wurtzite AlN [P63mc], Hg on Al's site, charge 0, spin 1/2, about C3v symmetry, nucleus: Al with 4 N at 1.87 to 1.89 Å, 1.89 Å from the atom with the most spin, mean of 3 alike | r2SCAN on HSE06 geometries | e²qQ/h of ²⁷Al 4.36 MHz | site spin magnetisation (Voronoi-cell integration) -0.003 electrons
α-Al2O3 [R-3c, No. 167], Zn_Al-Si_Al complex, charge +1, spin 1/2, about C1 symmetry, nucleus: Al with 6 O at 1.85 to 1.97 Å, 1.86 Å from the atom with the most spin | PBEsol on HSE06 geometries | e²qQ/h of ²⁷Al 2.99 MHz | site spin magnetisation (Voronoi-cell integration) -0.002 electrons